DFT results

Q: What does r2SCAN on r2SCAN+rVV10 geometries give for reacted CO2 (turned into C2H3O2 (with CH3 from the slab, on Si)) on α-cristobalite SiO2(101) with 4.9 Si-CH3 per nm² (coverage 0.61 per nm²) (remark: other products may be lower)?
A: The vacuum level with the adsorbate relative to that of the adsorbate-free surface is -0.03 eV.